Sn5Te6 (R-3m)
functional: r2SCAN+rVV10
density: 6.45 g/cm³
energy above competing phases: -2 meV/atom
cohesive energy: 3.21 eV/atom
states at Fermi level: 0.42 per eV per atom

triclinic V2OF5 (#1)
functional: DFT (r2SCAN)
density: 3.53 g/cm³
energy above competing phases: -2 meV/atom
cohesive energy: 5.21 eV/atom

Sc2BeSi3 (Fmmm)
functional: DFT (r2SCAN)
density: 3.24 g/cm³
energy above competing phases: 29 meV/atom
cohesive energy: 4.90 eV/atom
states at Fermi level: 0.17 per eV per atom

DyIr6B4 (P6/mmm)
functional: DFT (r2SCAN)
density: 14.63 g/cm³
energy above competing phases: 33 meV/atom
states at Fermi level: 0.23 per eV per atom

rhombohedral Sb4SeS2 (#166)
functional: r2SCAN+rVV10
density: 5.53 g/cm³
energy above competing phases: 70 meV/atom
cohesive energy: 3.01 eV/atom
states at Fermi level: 0.03 per eV per atom

trigonal Zr2Te3 (#163)
functional: DFT (r2SCAN)
density: 6.50 g/cm³
energy above competing phases: 8 meV/atom
cohesive energy: 4.71 eV/atom
states at Fermi level: 0.45 per eV per atom

orthorhombic NaScSnO4 (#26)
functional: r2SCAN+rVV10
density: 5.04 g/cm³
energy above competing phases: 6 meV/atom
cohesive energy: 5.55 eV/atom

monoclinic Sc3Te2S2 (#12)
functional: DFT (r2SCAN)
density: 4.51 g/cm³
energy above competing phases: 50 meV/atom
states at Fermi level: 0.30 per eV per atom

trigonal Rb3Y(BO3)2 (#164)
functional: r2SCAN+rVV10
density: 4.08 g/cm³
energy above competing phases: -18 meV/atom
cohesive energy: 5.75 eV/atom

monoclinic AgZnInTe3 (#8)
functional: r2SCAN+rVV10
density: 5.87 g/cm³
energy above competing phases: 14 meV/atom
cohesive energy: 2.86 eV/atom

monoclinic Mg3Al2N4 (#15)
functional: DFT (r2SCAN)
density: 3.13 g/cm³
energy above competing phases: 97 meV/atom
cohesive energy: 4.64 eV/atom
experimental value: Mg3Al2N4 (hexagonal): density 3.05 g/cm³

trigonal Y3Bi2Se (#164)
functional: r2SCAN+rVV10
density: 7.39 g/cm³
energy above competing phases: 18 meV/atom
cohesive energy: 4.89 eV/atom
states at Fermi level: 0.28 per eV per atom